First-principles data

AlN [P63mc], Fe_Al at a perfect a-type screw dislocation in the basal plane, Burgers vector 1/3⟨11-20⟩, line along ⟨11-20⟩, core structure: shuffle set, in the middle of a six-membered ring, one defect per 12.4 Å of line by r²SCAN (remark: this method missed its lab check in Si) => segregation energy to the dislocation with E_F at VBM + 0.28 eV, sign chosen so that positive means attraction 1.06 eV, segregation energy to the dislocation with E_F at VBM + 4.6 eV, sign chosen so that positive means attraction 1.56 eV
gaseous InC12H27O3 in the saturated vapor over solid In2(OtBu)6, molecular crystal, space group P-1, 1 formula unit per primitive cell, an ordered model of a disordered crystal by PBE0-D4//rev-vdW-DF2 (remark: the same calculation in rev-vdW-DF2 missed its lab check on differences between like compounds; melting and decomposition are ignored; this method overstates metal-organics' vapor pressures, on average over tenfold; a very soft mode may overstate the entropy and pressure) => mole fraction at the temperature giving a vapor pressure of 1 Torr 7e-10
NiF2(110) surface, reaction Ni* + pyridine(g) → Ni(py)* (py = pyridine) at a top Ni atom (originally bonded to 5 F), 1.20 nm^2 surface supercell by RPBE//r2SCAN+rVV10 (remark: not checked against measurements) => ligand uptake energy (negative = exothermic) -0.95 eV
Al3N4Y [Cm], point defect Au_Al, atomically ordered alloy, substitution at the 2a Wyckoff site, 4 neighbouring N atoms, average site–N distance 1.96 Å by r2SCAN with HSE06 band edges (remark: such peaks were too low in GaN) => PL peak position for radiative electron capture by the -1 charge state 1.30 eV
ordered Hf0.5Zr0.5O2 [Pc], N_O-F_O, polar orthorhombic phase, Hf and Zr in alternate (001) planes, charge +1, spin 1/2, on the O site with 1 Hf and 2 Zr at a mean 2.11 Å and the O site with 2 Hf and 1 Zr at a mean 2.11 Å, about C1 symmetry, nucleus: N with 2 Hf at 2.11 to 2.17 Å and 1 Zr at 2.22 Å, part of the defect and with the most spin by r2SCAN on HSE06 geometries (remark: this charge is never the stable one; in a test radical the isotropic part was over 25% off the all-electron value) => ¹⁴N isotropic hyperfine coupling constant 43.7 MHz, ¹⁴N dipolar HFCC A_dip (A∥ = A_iso + 2A_dip) 37.2 MHz
Mo–O bond cleavage in MoO2(OH)-OMoO2OH (a cluster model of MoO3) by HF together with H3O⁺ in aqueous solution, 3 extra explicit H2O, [preassociated etchant] = 1 M, via initial coordination of the entering group to the metal by LC-ωPBE-D3(BJ)/SMD//B3LYP-D4 (remark: this method missed its lab check; no saddle was found, so a constrained structure stands in for it; includes the metal's uptake of water; the metal may hold too few waters; forms with a further bridge, which can be much lower, were left out) => Gibbs energy ΔG of the Mo–O bond-breaking transition state TS3 at 25 °C referenced to infinitely separated reactants 16.6 kJ/mol
tetragonal (P42/nmc) HfO2 with Gd on 12.5% of the cation sites and compensating vacancies on 3.12% of the O sites, clamped to the polar phase's (111) plane at 0% biaxial strain, in its own lowest orientation, one quasi-random Hf28Gd4O62 cell by GGA-PBEsol (remark: not checked against measurements; the tetragonal cell is distorted, and is tetragonal only on average; 4f levels left out) => computed E_gap (counting any defect levels) 4.29 eV
substitutional Sc at the Ti site 1.3 Å below the Al-terminated γ-TiAl(110) surface, Miller indices refer to the four-atom cell by rev-vdW-DF2 (remark: this method missed its lab check on pure metals) => E_sub (Sc replacing Ti, solid Sc and Ti as references) 0.03 eV, segregation energy relative to the equivalent site 4.2 Å below the surface (negative if this site is favored) -0.19 eV